DFT results

Task: estimate the DFT-r2SCAN result for the point defect $\mathrm{Pt_{Li}}$ (10-fold site) in Li$_4$OBr$_2$ (space group I4/mmm) (1 in 36).
Answer: net spin moment of the cell 1 μB and largest spin moment on one atom 0.519 μB

Task: estimate the PET-MAD-S 1.6 (machine-learned potential) result for the neutral point defect $\mathrm{H_{i}}$ in SrNiSi$_2$ (space group R3m) (32-atom cell, from the pure elements).
Answer: formation energy -0.05 eV

Q: What does DFT (LDA) give for a (010)-oriented surface of TaSn$_2$ (space group Fddd) (7.3 Å film)?
A: The density of states within about 0.2 eV of the Fermi level is 0.644 states/eV per atom.

Task: estimate the DFT-HSE06 result for the point defect $\mathrm{Lu_{Ba}}$ in BaCa$_2$ZnSe$_4$ (space group Cmcm) (25% Lu).
Answer: calculated widest gap near the Fermi level 2.193 eV and calculated gap between filled and empty levels 0.000 eV

Task: estimate the HISS result for B substituting for Ge in clinopyroxene MgGeO3 (space group C2/c) (25% B).
Answer: calculated gap between filled and empty levels 3.884 eV, net spin moment of the cell 1 μB and largest spin moment on one atom 0.708 μB

Task: estimate the DFT-r2SCAN result for the neutral point defect $\mathrm{Sb_{P}}$ (site 3 of 4) in Ga$_7$P$_4$Sb$_3$ (space group Cm) (42-atom cell).
Answer: mean outward shift of the defect site's first shell of neighbours 0.193 Å and largest shift of a host atom 0.203 Å

Task: estimate the DFT-HSE06 result for Mg$_2$Cd$_2$S$_3$Se (space group R3m).
Answer: calculated widest gap near the Fermi level 2.261 eV and calculated gap between filled and empty levels 2.261 eV

Task: estimate the vdW-DF2 result for ScPdCuSn (space group F-43m).
Answer: density of states within about 0.4 eV of the Fermi level 0.381 states/eV per atom

Task: estimate the DFT-PBEsol result for the point defect $\mathrm{Ni_{Cu}}$ (next to 6 Co and 6 Cu) in Co$_2$Ag$_3$Cu$_3$ (space group R-3m) (16.7% Ni) (remark: doubtful: differences from other cells or methods may come from unequal k-meshes, smearings or other settings).
Answer: net spin moment of the cell 7.329 μB

Task: estimate the DFT-PBEsol result for the (11-20) surface of Zr2GaN (space group R3m) (9.7 Å film).
Answer: surface energy 1.95 J/m²

Task: estimate the PET-OMat-S (machine-learned potential) result for SnGe4STe2Se2 (space group Pm).
Answer: formation energy -0.20 eV per atom

Task: estimate the DFT-HSE06 result for the neutral point defect $\mathrm{V_{O}}$ (site 1 of 4) in SrSc$_2$TiO$_6$ (space group Pmn2$_1$) (40-atom cell).
Answer: mean outward shift of the defect site's first shell of neighbours 0.034 Å and largest shift of a host atom 0.161 Å

Q: What does DFT-r2SCAN give for Nb$_5$PdSe$_8$ (space group Pm) (middle pair)?
A: The density of states within about 0.4 eV of the Fermi level is 0.415 states/eV per atom and the interaction energy of the pair (negative for attraction) is 0.342 eV.

Task: estimate the DFT-PBEsol result for a (110)-oriented surface of InAsO$_4$ (space group I4$_1$/amd) (9.7 Å film).
Answer: electron affinity 6.11 eV

Q: What does DFT-PBEsol give for a neutral V-on-Mo antisite (site 1 of 2) in VMo2NbS8 (space group Cm) (24-atom cell, from the pure elements) (remark: doubtful: it includes the strain energy of another functional's geometry)?
A: The formation energy is 0.04 eV.

Q: What does DFT-PBEsol give for the point defect $\mathrm{Cu_{Rh}}$ (next to 2 Rh and 6 Sn) in Rh$_3$Sn$_4$ (space group R-3m) (1 in 12)?
A: The substitution energy is 0.50 eV.

Task: estimate the LC-ωPBE result for the neutral point defect $\mathrm{V_{N}}$ (next to 4 Ga) in Ga$_2$Al$_3$N$_5$ (space group I-4m2) (50-atom cell).
Answer: calculated gap between filled and empty levels 5.880 eV, net spin moment of the cell 1 μB and largest spin moment on one atom 0.043 μB

Task: estimate the DFT-HSE06 result for the point defect $\mathrm{Se_{S}}$ in a sheet of YZnPS (1 in 8).
Answer: calculated widest gap near the Fermi level 1.886 eV and calculated gap between filled and empty levels 1.886 eV

Task: estimate the DFT-PBEsol result for the point defect $\mathrm{Te_{Se}}$ (site 2 of 2) in Cu$_2$CdSnSSe$_3$ (space group Cm) (1 in 12).
Answer: substitution energy 0.49 eV

Task: estimate the DFT-PBEsol result for Ta substituting for Zr (site 2 of 3) in Hf5Zr3C8 (space group P3m1) (1 in 9).
Answer: substitution energy 0.44 eV

Task: estimate the DFT-PBEsol result for a (001)-oriented surface of TlAt (space group Fm-3m) (3.5 Å film).
Answer: surface energy 0.14 J/m²

Q: What does HISS give for a (11-20)-oriented surface of Ge$_6$SiC (space group R3m) (9.5 Å film) (remark: doubtful: this k-mesh is coarse for a metal)?
A: The electron affinity is 4.59 eV.

Task: estimate the DFT-HSE06 result for a (100) film of CsRbCaCl4 (about 8 Å thick, with Cd for the outermost Ca).
Answer: electron affinity 2.38 eV

Task: estimate the DFT-PBEsol result for Ir$_2$Co (space group C2/m).
Answer: density of states within about 0.2 eV of the Fermi level 1.173 states/eV per atom, spin polarisation near the Fermi level -2.55 % and largest spin moment on one atom 1.414 μB

Q: What does PBEsol+SOC give for a film, in (0001) orientation, of CrAl$_3$ (about 9 Å thick, with In for the outermost Al)?
A: The magnetic moment is 0.48 μB per atom.

Task: estimate the DFT-PBEsol result for the neutral point defect $\mathrm{V_{In}}$ (site 1 of 2) in Ag$_{15}$In$_4$Sn (space group P4/mmm) (40-atom cell, from the pure elements).
Answer: formation energy 1.05 eV

Task: estimate the DFT-HSE06 result for a neutral P vacancy in Rb2AsP2 (space group Fmmm) (30-atom cell).
Answer: mean outward shift of the defect site's first shell of neighbours -0.728 Å and largest shift of a host atom 0.866 Å

Q: What does r2SCAN+SOC give for a (100)-oriented surface of SrRuRhP$_2$ (space group I-4m2) (7.9 Å film)?
A: The work function is 4.23 eV.

Q: What does DFT-r2SCAN give for a (010)-oriented surface of Sc$_4$BBrCl$_4$ (space group C2/m) (5.3 Å film)?
A: The mean distance to the nearest neighbour is 2.415 Å, the distance between the film's outermost nuclei is 4.041 Å and the shortest distance between two atoms is 2.179 Å.

Q: What does vdW-DF-cx give for the (10-11) surface of HfNi6Ge6 (space group P6/mmm) (7.6 Å film) (remark: doubtful: it includes the strain energy of another functional's geometry)?
A: The surface energy is 1.63 J/m².

Task: estimate the DFT-r2SCAN result for a (100)-oriented surface of BaPt$_4$Si$_4$ (space group I4/m) (4.2 Å film).
Answer: work function 4.52 eV

Task: estimate the optPBE-vdW result for the (110) surface of ScAgZnAl (space group F-43m) (4.5 Å film).
Answer: work function 4.28 eV